Calculated properties

[the study of a defect (r²SCAN, against HSE06's band edges)] AgGeSiP3 [Cm], interstitial S: E_f(defect) at EF = (EV + EC)/2 for the most favorable chemical potentials = 2.31 eV, ΔEf of the interstitial (EF at mid-gap, μ of the pure element) = 1.34 eV
[the study of a defect (r²SCAN, against HSE06's band edges)] Ti3GeO8 [C222, orthorhombic], In_Ti center: E_f(defect) at EF = (EV + EC)/2 for the most favorable chemical potentials = 1.47 eV
[the study of a defect (r²SCAN, against HSE06's band edges)] Hg3CdSe4 (mercury cadmium selenide) [Pmn21, orthorhombic], O_i center: E_f(defect) at EF = (EV + EC)/2 for the most favorable chemical potentials = 1.35 eV, ΔEf of the interstitial (EF at mid-gap, μ of the pure element) = 0.00 eV
[the study of a defect (r²SCAN, against HSE06's band edges)] LTA-type zeolite SiO2, P_Si center: E_f(defect) at EF = (EV + EC)/2 for the most favorable chemical potentials = 0.62 eV